First-principles data

Compound  Symmetry  Theory  Shear modulus [GPa]  Young's modulus [GPa]
Zn3AuInO5  P3m1  DFT (r2SCAN)  39  108